BH3 on clean Rh(111), adsorbed without dissociation, 1.01/nm²; rev-vdW-DF2; d_min(B_ads-Rh_surf) 2.11 Å